When the band of the C-C stretch of CH3 bonded to C (the lower in wavenumber of 2 such; one mode per cell) at the reacting site after the step O-H* + Ru(EtCp)(dmpd) → O-Ru(dmpd)* + EtCpH (dmpd = 2,4-dimethylpentadienyl) on α-cristobalite SiO2(101) with 4.9 single silanols per nm² (1.6 nm² cell) is calculated with r2SCAN+rVV10 (remark: the product may have lower forms), the bond length averaged over the stretching bonds is 1.503 Å, the interatomic force constant along the bond axis, from the Cartesian Hessian is 19.8 eV/Å² and the relative contribution of the named vibration to the band is 50 %.